Simulation summary

amorphous SiO2 with 4.1 OH/nm², band of the antisymmetric deformation of CH3 bonded to O (2 modes per cell) at the reacting site after the step O-H* + SiMe3(OMe) → O-SiMe2(OMe)* + CH4, slab model with a cell area of 1.5 nm² by DFT (PBEsol) (remark: not checked against measurements; one small patch, and a learned potential made the glass; the product may have lower forms; rough, from few k-points) => IR intensity per cell summed over both in-plane directions 12 km/mol